With HSE06+rVV10 on r²SCAN+rVV10 geometries, we obtain for one Pd atom on free-standing graphene with a Stone-Wales defect (remark: not checked against measurements; the highest hop lies on one face, not in the crossing; assumes that the spin changes freely) a penetration barrier through the sheet from the landing site of 5.17 eV.

Calculations on an O atom (bonded to 4 In; 3.99 Å from the defect) at an O vacancy holding one H (charge +1; as H on metal; the missing O was bonded to 3 In; nearest metals In at 2.2 Å, In at 2.2 Å, In at 2.3 Å, In at 3.8 Å and In at 3.8 Å) in amorphous In2O3 with r2SCAN meta-GGA (remark: not checked against measurements; a learned potential made the glass; without the cell's charged background, about 0.2 eV higher per unit of positive charge; with the core hole its sign may differ) yield an O 1s XPS binding energy shift (initial-state approximation) referenced to the mean of all O sites in the defect-free film of 0.75 eV and an initial-state chemical shift of the O 1s XPS binding energy from the same atom's defect-free value of 0.05 eV.

Calculations on the aqueous cleavage of the Si-O bond of Si(OH)3-OSi(OH)3 (a cluster model of SiO2) by H3PO4 (3 further explicit waters, etchant at 1 mol/L, associative path) with r²SCAN-D4/SMD//B3LYP-D4 (remark: this method missed its lab check) yield a G_rel of the reactant complex (RC) at 25 °C, with the infinitely separated reactants set to zero of -1.3 kJ/mol, a ΔG(INT1, adduct) at 25 °C relative to separated reactants of 49.0 kJ/mol, a Gibbs free energy of the second intermediate (adduct) relative to the separated reactants at 25 °C of 67.2 kJ/mol and a G(product complex) − G(separated reactants) at 25 °C of 10.6 kJ/mol.

With LAK on r²SCAN geometries, we obtain for an O atom (bonded to 3 Ga at 1.78 to 2.27 Å) in amorphous Ga2O3 (defect-free, quenched sample 1) (remark: such values missed their lab check; a learned potential made the glass; the sign means little, as η is near 1) a C_Q (e²qQ/h) of ¹⁷O of 5.48 MHz.

With DFT (PBEsol), we obtain for In_5 cluster on the clean TiN(100) surface (non-reacted adsorption configuration) (remark: the same calculation in r2SCAN+rVV10 missed its lab check; a larger cell may hold a lower, longer shape) an energy of the heaped or upright form less the flat-lying form of 0.23 eV.

With RPBE at r²SCAN's lattice, we obtain for the H–La complex (H_i–La_Al) in α-Al2O3 (charge +1, C1 symmetry, local vibrational mode: the 2nd highest of 2, a bend or wag of H across its bond to O) a harmonic vibrational frequency of 1195 cm⁻¹.

With rev-vdW-DF2, we obtain for H loss from adsorbed CH3OH to give CH3O* and H* on β-Mo2N(001) with Mo/N termination (remark: not checked against measurements) a reaction energy for separately adsorbed reactants and products of -0.71 eV.

Calculations on the reaction O-H* + AlMe3 → O-AlMe2* + CH4 (AlMe3 = trimethylaluminium) at a full inhibitor layer of acetic acid (bound by AcOH + OH* → C2H3O2* + H2O; 3.4 per nm²) on a-SiO2 slab with 4.1 surface OH per nm² (slab cell with a surface area of 1.45 nm²) with r²SCAN+rVV10 (remark: one patch of a glass that a learned potential made; the slab has a lower form) yield a qB(reacting O, TS) from Bader charge analysis of -1.55 e, a qB(reacting H, TS) from Bader charge analysis of 0.44 e, a qB(reacting Al, TS) from Bader charge analysis of 2.43 e and a qB(reacting C, TS) from Bader charge analysis of -0.62 e.